RbPbI2Br (#123), under 1.5 GPa pressure by DFT-PBEsol (remark: doubtful) => enthalpy with the Pmmm phase taken as zero 22.57 meV atom⁻¹